First-principles data

Crystal; Symmetry; Case; Functional; Density of states within about 0.4 eV of the Fermi level [states/eV per atom]
D023 ZrAl3; I4/mmm; Zn_Al (site 2 of 3), 8.33% Zn-doped; r²SCAN; 0.255
trigonal ordered Sn0.5Ge0.5; P-3m1; -; rVV10; 0.234